Computed values

1. MnI2, sheet: DFT-HSE06 (remark: not the ground state) electron affinity 3.2 eV
2. SnSe2, sheet, at the lattice parameters of ZrSe2: DFT-PBEsol electron affinity 5.2 eV
3. MoSeTe, sheet: HSE06@PBE electron affinity 3.5 eV
4. W2HfS3Se3, sheet: DFT-PBE (remark: doubtful) electron affinity 5.2 eV
5. Bi2S3, sheet: WC electron affinity 5.4 eV
6. HfSSe, sheet, ε_biax = -1% in plane: DFT (LDA) electron affinity 5.3 eV
7. HfS3, sheet: DFT-r2SCAN electron affinity 4.7 eV
8. NiO8Cl2, sheet: DFT-PBEsol electron affinity 6.3 eV
9. MnBr2, sheet, ε_biax = +0.5% in plane: DFT-PBE electron affinity 4.4 eV
10. SnS, sheet: revPBE electron affinity 2.9 eV
11. SnGeTe2, sheet, ε_biax = +4% in plane: DFT-HSE06 (remark: doubtful) electron affinity 3.3 eV
12. ZrSe2, sheet: DFT-PBEsol electron affinity 5.2 eV
13. Ga2SeS, sheet, ε_biax = +3% in plane: DFT-r2SCAN electron affinity 4.3 eV
14. Zr2P2ClBr, sheet: DFT-r2SCAN (remark: doubtful) electron affinity 3.9 eV
15. SnP2S6, sheet, +4% biaxial strain in its plane: DFT-HSE06 electron affinity 5.1 eV
16. Sb2Se3, sheet: RPBE electron affinity 4.2 eV